Calculated properties

Within r2SCAN, cesium nickel platinum arsenide (Cs4NiPtAs4) (Amm2, #38) is found to have a shear modulus of 9 GPa and a Young's modulus of 25 GPa.

Within r2SCAN+rVV10, Zr3Ti3ZnSb (R3) (remark: the magnetic order is undecided) is found to have a largest atomic moment of 0.72 μB, a magnetisation of 0.06 T, a size of the spin polarisation at Fermi level of 9 % and a lead of parallel spins over the best other order of -8 meV per magnetic atom.

praseodymium cobalt germanide (PrCo2Ge2) (I4/mmm, #139) was studied in r2SCAN (remark: 4f moments left out), where its net magnetic moment equals 0.0 μB per atom.

P replacing S (P_S) in germanium disulphide (I-4, #82) was studied in r2SCAN+rVV10, against HSE06's band edges, where its defect's acceptor level, above the valence-band top equals 2.61 eV, its peak energy of the acceptor's emission equals 0.66 eV and its defect's classical barrier to capture equals 0.24 eV.